First-principles data

* 4H-SiC, Mg–O defect pair (Mg_Si–O_C), most favourable atomic arrangement for each defect charge: r²SCAN (remark: not checked against measurements) relaxation volume (charge state -1, electron reservoir at the VBM) 7.2 Å³, defect relaxation volume in charge state -1 at EF = E_CBM 6.9 Å³, formation energy shift per percent of tensile biaxial (001) strain, q = -1, at EF = EV -105 meV/%, dE_f/dε for uniaxial stress ∥ [100] (ε > 0 in tension, q = -1, EF = E_VBM, min. over orientations) -51 meV/%, strain coefficient of the formation energy (tension positive) for uniaxial loading along [100] with free lateral relaxation, most positive over orientations, charge -1, Fermi level at EV -24 meV/%